First-principles data

With r2SCAN+rVV10, we obtain for Ho₂CrO₂S₄ [Immm, No. 71] (remark: 4f moments left out) a net magnetic moment μ of 0.00 Bohr magnetons per atom.
Calculations on CoWO₃(SeO₄) [Cmc2₁, No. 36] with r2SCAN+U+rVV10 yield a net magnetic moment μ of 0.00 Bohr magnetons per atom.